Calculations on F on N's site next to O on N's site in wurtzite GaN [P63mc] (in its lowest form at each charge) with DD-r²SCAN (remark: not checked against measurements) yield a relaxation volume (charge state +1, electron reservoir at the VBM) of 5.5 Å³, a relaxation volume (charge state +1, electron reservoir at the CBM) of 11.6 Å³, a change in formation energy per unit tensile biaxial strain in the (001) plane for charge state +1 with the Fermi level at the valence band maximum of -213 meV/%, a strain derivative of the defect formation energy for uniaxial stress along [100] (tensile strain positive), charge state +1, EF at the VBM, minimum over defect orientations of -83 meV/% and a strain coefficient of the formation energy (tension positive) for uniaxial loading along [100] with free lateral relaxation, most positive over orientations, charge +1, Fermi level at EV of -49 meV/%. Calculations on a substitutional In impurity (In_Ag) in fcc Ag with r2SCAN (remark: the same calculation in PBEsol missed its lab check) yield a relaxation volume ΔV_rel of 4.1 Å³, a slope of the defect formation energy versus biaxial strain in the (111) plane (tensile positive) of -29 meV/% and a strain derivative of the defect formation energy under uniaxial tension along [100] of -4 meV/%. Calculations on a defect pair of substitutional Ti on the Hf site and a missing Hf atom (Ti_Hf–v_Hf) in ferroelectric orthorhombic HfO₂ (lowest formation energy configuration for each q) with r2SCAN (remark: not checked against measurements) yield a relaxation volume (charge state -2, electron reservoir at the VBM) of 2.4 Å³, a relaxation volume (charge state -2, electron reservoir at the CBM) of -1.1 Å³, a change in formation energy per unit tensile biaxial strain in the (001) plane for charge state -2 with the Fermi level at the valence band maximum of 86 meV/% and a dE_f/dε (uniaxial stress ∥ [100], tensile ε > 0, q = -2, EF = E_VBM) of 103 meV/%. Calculations on substitutional Mo on the In site (Mo_In) in bixbyite In₂O₃ [#206] (lowest formation energy configuration for each q) with r2SCAN (remark: not checked against measurements) yield a relaxation volume (charge state +3, electron reservoir at the VBM) of 1.4 Å³, a relaxation volume (charge state +3, electron reservoir at the CBM) of 17.6 Å³, a lower bound over defect orientations of the formation energy change per unit tensile biaxial strain in the (001) plane, charge +3, Fermi level at VBM of -28 meV/%, a maximum dE_f/dε over defect orientations for biaxial tensile strain in the (001) plane, q = +3, EF at the VBM of -5 meV/%, a strain derivative of the defect formation energy for uniaxial stress along [110] (tensile strain positive), charge state +3, EF at the VBM, minimum over defect orientations of -22 meV/% and a strain coefficient of the formation energy (tension positive) for uniaxial loading along [110] with free lateral relaxation, most positive over orientations, charge +3, Fermi level at EV of 2 meV/%. With r2SCAN, we obtain for interstitial N (Nᵢ) in ScAl₂ [#227] an Ω_rel (supercell size: 192 sites) of 8.1 Å³ and a d_min(defect–Al) of 1.88 Å. Calculations on substitutional Sb on the Si site (Sb_Si) in α-quartz SiO₂ [#154] (lowest formation energy configuration for each q) with DD-r²SCAN (remark: not checked against measurements) yield a relaxation volume (charge state +1, electron reservoir at the VBM) of 2.7 Å³, a relaxation volume (charge state +1, electron reservoir at the CBM) of 23.4 Å³, a change in formation energy per unit tensile biaxial strain in the (001) plane for charge state +1 with the Fermi level at the valence band maximum of -1 meV/%, a strain derivative of the defect formation energy for uniaxial stress along [100] (tensile strain positive), charge state +1, EF at the VBM, minimum over defect orientations of -12 meV/% and a strain coefficient of the formation energy (tension positive) for uniaxial loading along [100] with free lateral relaxation, most positive over orientations, charge +1, Fermi level at EV of 23 meV/%. With HSE06, we obtain for interstitial W (Wᵢ) in 4H-SiC (lowest formation energy configuration for each q) (remark: not checked against measurements) an Ω_rel at q = 0 of 14.6 Å³, a slope of the defect formation energy versus biaxial strain in the (001) plane (tensile positive) for charge state 0 of -564 meV/% and a dE_f/dε (uniaxial stress ∥ [100], tensile ε > 0, q = 0) of -223 meV/%. Calculations on a substitutional O impurity (O_C) in diamond (C) (lowest formation energy configuration for each q) with HSE06 yield a relaxation volume (charge state -1, electron reservoir at the VBM) of 4.7 Å³, a relaxation volume (charge state -1, electron reservoir at the CBM) of 3.9 Å³, a lower bound over defect orientations of the formation energy change per unit tensile biaxial strain in the (001) plane, charge -1, Fermi level at VBM of -328 meV/%, a maximum dE_f/dε over defect orientations for biaxial tensile strain in the (001) plane, q = -1, EF at the VBM of -80 meV/%, a strain derivative of the defect formation energy for uniaxial stress along [110] (tensile strain positive), charge state -1, EF at the VBM, minimum over defect orientations of -184 meV/% and a strain coefficient of the formation energy (tension positive) for uniaxial loading along [110] with free lateral relaxation, most positive over orientations, charge -1, Fermi level at EV of 70 meV/%. With HSE06, we obtain for interstitial Zr (Zrᵢ) in c-Si (lowest formation energy configuration for each q) (remark: the spin is unsure) a relaxation volume (charge state +2, electron reservoir at the VBM) of 17.9 Å³, a relaxation volume (charge state +2, electron reservoir at the CBM) of 12.2 Å³, a change in formation energy per unit tensile biaxial strain in the (001) plane for charge state +2 with the Fermi level at the valence band maximum of -137 meV/%, a strain derivative of the defect formation energy for uniaxial stress along [110] (tensile strain positive), charge state +2, EF at the VBM, minimum over defect orientations of -70 meV/% and a strain coefficient of the formation energy (tension positive) for uniaxial loading along [110] with free lateral relaxation, most positive over orientations, charge +2, Fermi level at EV of -59 meV/%. Calculations on a vacancy of O in InGaZnO4 [P2/m] (with its cations ordered, in its lowest form at each charge) with DD-r²SCAN (remark: not checked against measurements) yield an Ω_rel at q = 0 of -4.6 Å³, a slope of the defect formation energy versus biaxial strain in the (001) plane (tensile positive) for charge state 0 of 151 meV/% and a dE_f/dε (uniaxial stress ∥ [100], tensile ε > 0, q = 0) of 50 meV/%. With r2SCAN, we obtain for interstitial Ti (Tiᵢ) in β-Ga₂O₃ (most stable configuration on the diffusion path) (remark: a rival form or path lies close; not checked against measurements) a relaxation volume (charge state +4, electron reservoir at the VBM) of 14.5 Å³ and a relaxation volume (charge state +4, electron reservoir at the CBM) of 43.3 Å³. With r2SCAN, we obtain for Mn on Hf's site in HfSiO4 [I41/amd] (in its lowest form at each charge) (remark: not checked against measurements) a relaxation volume (charge state -1, electron reservoir at the VBM) of -3.3 Å³ and a relaxation volume (charge state -1, electron reservoir at the CBM) of -7.3 Å³. Calculations on a defect pair of substitutional B on the Si site and interstitial O (B_Si–Oᵢ) in beta-Si₃N₄ (lowest formation energy configuration for each q) with DD-r²SCAN (remark: not checked against measurements) yield a relaxation volume (charge state -1, electron reservoir at the VBM) of -4.8 Å³, a relaxation volume (charge state -1, electron reservoir at the CBM) of -7.0 Å³, a change in formation energy per unit tensile biaxial strain in the (001) plane for charge state -1 with the Fermi level at the valence band maximum of 156 meV/%, a strain derivative of the defect formation energy for uniaxial stress along [100] (tensile strain positive), charge state -1, EF at the VBM, minimum over defect orientations of -10 meV/% and a strain coefficient of the formation energy (tension positive) for uniaxial loading along [100] with free lateral relaxation, most positive over orientations, charge -1, Fermi level at EV of 91 meV/%. With r2SCAN, we obtain for a defect pair of interstitial H and a N self-interstitial (Hᵢ–Nᵢ) in wurtzite AlN (lowest formation energy configuration for each q) (remark: not checked against measurements) a relaxation volume (charge state -2, electron reservoir at the VBM) of 13.1 Å³, a relaxation volume (charge state -2, electron reservoir at the CBM) of -0.4 Å³, a change in formation energy per unit tensile biaxial strain in the (001) plane for charge state -2 with the Fermi level at the valence band maximum of -478 meV/%, a strain derivative of the defect formation energy for uniaxial stress along [100] (tensile strain positive), charge state -2, EF at the VBM, minimum over defect orientations of -170 meV/% and a strain coefficient of the formation energy (tension positive) for uniaxial loading along [100] with free lateral relaxation, most positive over orientations, charge -2, Fermi level at EV of -170 meV/%. With DD-r²SCAN, we obtain for a defect pair of a substitutional P impurity and interstitial H (P_Ge–Hᵢ) in diamond-cubic Ge [#227] (lowest formation energy configuration for each q) an Ω_rel at q = 0 of 2.6 Å³, a slope of the defect formation energy versus biaxial strain in the (001) plane (tensile positive) for charge state 0 of -15 meV/%, a strain sensitivity of the defect formation energy under [110] uniaxial tensile stress, signed minimum over orientations (q = 0) of -25 meV/% and a strain derivative of the defect formation energy for uniaxial stress along [110] (tensile strain positive), charge state 0, maximum over defect orientations of 10 meV/%. With HSEsol, we obtain for substitutional Mg on the Al site (Mg_Al) in rhombohedral AlLaO₃ [#167] (lowest formation energy configuration for each q) (remark: rough, as the host's stress is far from linear; not checked against measurements) a relaxation volume (charge state +1, electron reservoir at the VBM) of 8.1 Å³ and a relaxation volume (charge state +1, electron reservoir at the CBM) of 6.3 Å³.